Computed values

ωB97M-V/SMD//B3LYP-D4 run on intermediate in the aqueous cleavage of the Si-Si bond of SiH2-SiH2 in the ring SiH2(SiH2)4 (a cluster model of amorphous silicon) by water, 3 further explicit waters, in pure water, direct path with no adduct; at this point: with the bond broken and a new group on the center finished: intrinsic atomic orbital charge on the central Si = 0.85 e, intrinsic atomic orbital charge on the leaving Si = -0.30 e, Si-O Wiberg bond order (new bond) = 0.72
HSE06 on r2SCAN+rVV10 geometries run on layered hexagonal ZnO alloyed with Cd (25% of the cation sublattice), flat layers imposed, wz (0001) in-plane lattice, ε∥ = +3%, 1 SQS, Zn₃₆Cd₁₂O₄₈ (remark: not checked against measurements) finished: highest filled level relative to the wurtzite film's (aligned at the anions) = 0.07 eV, lowest empty level relative to the wurtzite film's (aligned at the anions) = 0.28 eV
rev-vdW-DF2 run on bare ruthenium (0001) substrate, band of the antisymmetric stretch of H bonded to Ru and Si (mixed with the symmetric stretch of H bonded to Ru and Si; bend of SiH bonded to three Ru; one mode per cell) at the reacting site before the step Cl* + SiH3* → SiH3Cl (earlier: SiH3Cl dissociates at its bond to Cl), simulation cell of 1.0 nm² (remark: not checked against measurements) finished: infrared intensity (per cell, field normal to the surface) = 1.3 km/mol
HSE06 run on wurtzite ZnO (P63mc), Cu on Zn's site next to Mg on Zn's site, charge 0, spin 1/2, about C1 symmetry, nucleus: Cu with 4 O at 1.89 to 2.04 Å, part of the defect and with the most spin finished: net spin on the atom (in its Voronoi cell) = 0.809 electrons, net s spin on the atom (in its PAW sphere) = 0.007 electrons, net p spin on the atom (in its PAW sphere) = 0.009 electrons, net d spin on the atom (in its PAW sphere) = 0.778 electrons
HSE06 run on near-interfacial V_O in model 2 of an amorphous SiO₂/InGaZnO₄ bilayer, both layers amorphous, at a depth of 0.5 Å in amorphous InGaZnO₄ from interface 1 (remark: one site in one model; one charge is only metastable; includes a wider rearrangement of the stack; the carrier is trapped on other atoms nearby; this method missed its lab check) finished: transition level above valence band of amorphous InGaZnO4 (0/-1) = 4.06 eV
HSE06 run on ordered Hf₀.₅Zr₀.₅O₂ (#7), vacancy–Sr defect pair (V_O–Sr_Hf), polar orthorhombic phase, Hf and Zr in alternate (001) planes, charge +1, spin 1/2, on the O site with 2 Hf and 1 Zr at a mean 2.11 Å, about C1 symmetry, nucleus: O with 2 Zr at 2.07 to 2.09 Å, 1 O at 2.20 Å, 1 Sr at 2.65 Å and 1 Hf at 2.83 Å, with the most spin (remark: this charge is never the stable one) finished: principal ¹⁷O hyperfine value (smallest in size) = 24.5 MHz, principal ¹⁷O hyperfine value (middle in size) = 25.7 MHz, principal ¹⁷O hyperfine value (largest in size) = -207 MHz, core-polarization part of the isotropic ¹⁷O hyperfine coupling = 66.7 MHz
LC-ωPBE-D3(BJ)/SMD//B3LYP-D4 run on oxidation of the Ge–Si bond in the SiGe cluster model GeH₂F-SiH₃ by HO₂⁻ in water, 3 extra explicit H2O, [etchant] = 1 M, multistep oxidation pathway (remark: this method missed its lab check; no saddle was found, so a constrained structure stands in for it; in ωB97M-V/SMD it lies below a neighboring minimum, so is no barrier from that side) finished: Gibbs energy of the first transition state relative to the separated reactants (Ge-O forms, 25 °C) = 11.3 kJ/mol
B3LYP-D4/C-PCM with 12 explicit outer waters run on [Ti(C₇H₄O₃)(OH)₄]²⁻(aq), octahedral, singlet, ligand bound by 1 carboxyl O and 1 phenolic O; ligand, in any protonation state: salicylate finished: mean bond length from Ti to the ligand's phenolic O = 1.943 Å, mean bond length from Ti to the ligand's carboxyl O = 2.061 Å, mean bond length from Ti to hydroxide = 1.947 Å, number of hydrogen bonds donated to the outer waters = 2, number of hydrogen bonds accepted from the outer waters = 8
HSE06 ΔSCF on r2SCAN+rVV10 geometries run on beta-Ga₂O₃ (010) (clean surface), surface Ga atom (bonded to 3 O, and to O of the adsorbate; 0.2 Å below the adsorbate-free surface's top heavy atom) beside intact adsorbed MeOH, adsorption density 0.73 nm⁻² (remark: its lab check passed, but had no case like this; the surface is metastable, as it has a lower form; its calibration, in a metal, may not carry over) finished: core-level Ga 2p3/2 binding energy (from the vacuum level of the adsorbate-free surface, calibrated to one measured line) = 1123.04 eV
rev-vdW-DF2//r2SCAN+rVV10 run on hydroxylated monoclinic ZrO2(001), with 7.5 bridging OH per nm², after replacing 7.5 OH per nm² by Br, reaction OH(surface) + HBr(g) → Br(surface) + H2O(g), 1.07 nm² cell (remark: not checked against measurements) finished: mean reaction energy (from zero up to this coverage) = 0.13 eV, mean reaction energy (from 5.6 per nm² up to this coverage) = 0.42 eV
HSE06 run on interstitial O near the interface of SiO₂ with GaN of either polarity, 0.8 Å into the amorphous SiO2 from interface 1, the Ga face, (0001), of GaN against SiO2, bonded to 2 Ga + 1 Si at charge +1, bonded to 1 Ga + 1 Si at charge -2 (remark: one site in one model; a metastable level; the defect moves or rebonds away from this site; this method missed its lab check) finished: transition level above valence band of amorphous SiO2 (-1/-2) = 2.96 eV, transition level below conduction band of amorphous SiO2 (-1/-2) = 4.51 eV
ωB97M-V//ωB97X-D3(BJ) run on ligand exchange Nb(N(CH₃)₂)5(g) + SiH₂Cl₂(g) → Nb(N(CH₃)₂)4Cl(g) + SiH₂ClN(CH₃)₂(g) finished: Eckart tunneling factor at the highest transition state (100 °C) = 1, Eckart tunneling factor at the highest transition state (200 °C) = 1, Eckart tunneling factor at the highest transition state (300 °C) = 1, Eckart tunneling factor at the highest transition state (400 °C) = 1
r2SCAN ΔSCF on r2SCAN+rVV10 geometries run on bare Cu(110) slab, N atom (in C2H6N; bonded to 2 C, and to 2 Cu of the surface) of the adsorbed product of the step SiMe3(NMe2) → SiMe3* + NMe2*, adsorption density 0.93 nm⁻² (remark: its lab check passed, but had no case like this; the product may have lower forms) finished: core-level N 1s binding energy (from the Fermi level, calibrated to one measured line) = 397.68 eV
HSE06 ΔSCF on r2SCAN+rVV10 geometries run on hydroxylated (001) surface of monoclinic HfO₂ with 7.6 bridging OH groups per nm², surface Hf atom (bonded to 6 O, and to Cl of the adsorbate; 1.1 Å below the adsorbate-free surface's top heavy atom) beside reacted HCl (split into Cl (on Hf) and H (on O)), adsorption density 0.95 nm⁻² (remark: its lab check passed, but had no case like this; other products may be lower; less sure for a transition metal in a compound) finished: core-level Hf 4f7/2 binding-energy shift (relative to the substrate's own line) = 0.45 eV
r2SCAN+rVV10 run on one Zn atom on substrate-free monolayer 1H-MoSe₂ with an isolated O_Se point defect in the top Se sublayer, activated state for permeation through the membrane finished: height above the sheet's mid-plane = -0.53 Å, Bader charge of Zn = 0.46 e, Hirshfeld moment of Zn = 0.01 μB, net spin moment = 0.0 μB, shortest Zn-Se distance = 2.30 Å, shortest Zn-Mo distance = 2.50 Å
RPBE//r2SCAN+rVV10 run on bulk PdCl2 (Pnnm), etch reaction PdCl2(s) + CF3COOH(g) → PdCl(CF3COO)(g) + HCl(g) (remark: only r2SCAN+rVV10 has a lab check's verdict) finished: overall reaction energy per atom removed = 1.73 eV
binary-encounter-Bethe (BEB) theory on Hartree-Fock orbitals with an ωB97M-V threshold run on gaseous Zn(CH2tBu)Cl, name: chloro(neopentyl)zinc (remark: this method missed its lab check) finished: peak total electron-impact ionization cross section = 18.7 Å²
transition-state theory on r2SCAN+rVV10 run on α-cristobalite SiO₂(101) with 4.9 single Si-OH groups per nm², reaction O-Mn(EtCp)* + H2O + H2O → O-Mn(OH)* + EtCpH + H2O (co-reactant's ligand exchange; following O-H* + Mn(EtCp)2 → O-Mn(EtCp)* + EtCpH; the grafted Mn is bonded to one O and one OH of the surface), surface supercell of 1.63 nm² (remark: this method missed its lab check on barriers; the products lie above the transition state) finished: log10 of the rate constant of crossing the barrier in s⁻¹ (from the adsorbed state, 100 °C) = 0.1, log10 of the rate constant of crossing the barrier in s⁻¹ (from the adsorbed state, 200 °C) = 2.6, log10 of the rate constant of crossing the barrier in s⁻¹ (from the adsorbed state, 300 °C) = 4.3, log10 of the rate constant of crossing the barrier in s⁻¹ (from the adsorbed state, 400 °C) = 5.4
G0W0@ωB97X-D3(BJ)//ωB97X-D3(BJ) run on gaseous AlCl2(Me-amd), name: dichloro(N,N'-dimethylacetamidinato)aluminium (remark: not checked against measurements) finished: binding energy of occupied level 20 (counted from the highest, with levels of like energy grouped) = 23.9 eV, binding energy of occupied level 21 (counted from the highest, with levels of like energy grouped) = 24.1 eV, binding energy of occupied level 22 (counted from the highest, with levels of like energy grouped) = 24.6 eV, binding energy of occupied level 23 (counted from the highest, with levels of like energy grouped) = 27.5 eV, binding energy of occupied level 24 (counted from the highest, with levels of like energy grouped) = 30.3 eV
r2SCAN+rVV10 run on hydroxylated h-La₂O₃(0001) slab carrying 10.0 OH groups per nm², band of the bend of OH bonded to three La (the 3rd highest in wavenumber of 4 such; 2 modes per cell) at the reacting site before the step O-H* + HfCl4 → O-HfCl3* + HCl, simulation cell of 1.2 nm² (remark: such values missed their lab check in r2SCAN+rVV10; one of several forms of this termination) finished: harmonic wavenumber of the band's lowest mode = 550 cm-1, harmonic wavenumber of the band's highest mode = 582 cm-1
r2SCAN on r2SCAN+rVV10 geometries run on phosphosilicate glass with one P to eight Si (modelled as Si32P4O74), reaction P-O + H2S → P-SH + H-O of one molecule with one P-O bond, at one 1.58 Å bond picked for a low transition state, with the attacked P bonded to 4 O, and the leaving O to 1 P and 1 Si at an angle of 143° to the bond (remark: not checked against measurements; the glass is a bond-switching model) finished: energy of the molecule beside the bond before it reacts (relative to the free gas and the empty glass) = -0.13 eV
harmonic transition-state theory on r2SCAN+rVV10//rev-vdW-DF2 run on reaction TiCpCl3* → TiCpCl2* + Cl* on Al-terminated Al3Ti(110) precovered with 5.0 C2H5 per nm², A = 1.4 nm² (remark: the same calculation in rev-vdW-DF2 missed its lab check on clean surfaces' barriers; the program warned about an electronic state; the layer rearranges into a higher form than its reference, and a lower one may exist; may be too fast, as any rise to the separated fragments isn't counted) finished: log10 of the forward rate constant in s⁻¹ (200 °C) = 7.7, log10 of the forward rate constant in s⁻¹ (300 °C) = 8.6, log10 of the forward rate constant in s⁻¹ (400 °C) = 9.2, log10 of the reaction probability per collision from the gas (300 °C, if the layer doesn't block it) = -4.7
B3LYP-D4/C-PCM run on third transition state, F⁻(aq) cleavage of Ge-O in Ge(OGeH₃)₂(OH)-OGeH₃ (cluster model of GeO₂), 3 further explicit waters, etchant at 1 mol/L, associative path; at this point: Ge-O breaks finished: Ge-O distance (bond to the leaving group) = 2.386 Å, magnitude of the imaginary frequency = 45 cm-1
harmonic transition-state theory on RPBE//rev-vdW-DF2 run on dissociation of CO from adsorbed Ir(acac)(CO)₂, leaving Ir(acac)(CO)* and CO*, on Ir(111) with 7.4 O per nm² precovered, 1.61 nm² cell, acac: acetylacetonate (remark: may be too fast, as any rise to the separated fragments isn't counted) finished: log10 of the reaction probability per collision from the gas (300 °C, if the layer doesn't block it) = -13.7